DFT results

[hybrid DFT (HSE06)] ferroelectric orthorhombic HfO2, Y at the Hf position paired with La at the Hf position (remark: the host may rearrange around La_Hf–Y_Hf(+2); the host may rearrange around La_Hf(+2); the host may rearrange around Y_Hf(+1)): binding energy (positive if they attract) (Fermi level at the host's own trapped hole's level) = 0.59 eV
[DFT (r2SCAN)] monoclinic ZrO2 (space group P21/c), Ge on Zr's site next to Y on Zr's site: binding energy (positive if they attract) (Ge_Zr(+1) + Y_Zr(-1) → Ge_Zr–Y_Zr(0)) = 0.59 eV, binding energy (positive if they attract) (Ge_Zr(0) + Y_Zr(-1) → Ge_Zr–Y_Zr(-1)) = 0.30 eV, binding energy (positive if they attract) (Ge_Zr(-2) + Y_Zr(-1) → Ge_Zr–Y_Zr(-3)) = -0.21 eV